DFT results

* V12Ga3Sn (space group Pmmm), 119Sn Mössbauer spectrum: DFT-r2SCAN isomer shift at Sn nuclei (CaSnO3 or SnO2 standard) 1.47 mm/s, tin quadrupole splitting Δ -0.17 mm/s, electric field gradient V_zz at Sn 1.93 ×10²¹ V/m², EFG asymmetry parameter η at the Sn site 0.73
* Tl2ZrF6 (space group P42/mnm, tetragonal): DFT-r2SCAN basal-plane hole effective mass 2.0 m₀, c-axis hole mass m_h,c 1.0 m₀
* CsAlThSe4 (space group P21/m, monoclinic): r2SCAN+rVV10 average volume per atom 31.0 Å3/atom
* Eu2PdGe (space group Amm2, orthorhombic): DFT-r2SCAN minimum Pd–Ge interatomic distance 2.55 Å, minimum Eu–Ge interatomic distance 3.08 Å, minimum Eu–Pd interatomic distance 3.08 Å
* Ag2GeSbTe4 (space group P2/m, monoclinic): r2SCAN+rVV10 imaginary part of the dielectric constant due to interband transitions at 3 eV 21, imaginary part of the dielectric constant due to interband transitions at 5 eV 2.2
* CaMn2Ga9 (space group P6/mmm): DFT-r2SCAN bare Drude plasma energy 2.90 eV, minimum unscreened plasma energy over polarizations 2.34 eV, lowest-energy plasmon 14.31 eV, absorptance averaged over the solar spectrum in the opaque limit 40 %, VLT (10 nm film) 15 %, energy width ΔE of the hyperbolic window 0.00 eV
* Ti2VO5(OH) (space group P21/c, monoclinic): r2SCAN+U magnetic moment 0.20 μB per atom
* CrP (space group P63/mmc, hexagonal): DFT-r2SCAN imaginary part of the dielectric constant due to interband transitions at 3 eV 11, imaginary part of the dielectric constant due to interband transitions at 5 eV 11
* C24H26Cd2N4O10 (space group P-1): r2SCAN+rVV10 electron effective mass m_e* (4° off the b-axis) 3.4 m₀, electron effective mass at 19° from the a axis 19 m₀, electron effective mass at 18° from c* 31 m₀
* MnRuZn2 (space group I4/mmm): DFT-r2SCAN stiffness coefficient c11 181 GPa, stiffness coefficient c12 140 GPa, stiffness coefficient c13 126 GPa, stiffness coefficient c33 189 GPa, stiffness coefficient c44 104 GPa, stiffness coefficient c66 112 GPa
* Y6C2TeS3 (space group C2/m): DFT-r2SCAN mean imaginary part of the interband dielectric function from 800 to 2500 nm 7.6
* PaIrSn (space group F-43m, cubic): DFT-r2SCAN tin 5s occupation number per atom 1.3, VBM-referenced center of mass of the occupied Sn 5s partial DOS -7.42 eV, tin 5p occupation number per atom 2.6, VBM-referenced center of mass of the occupied Sn 5p partial DOS -2.55 eV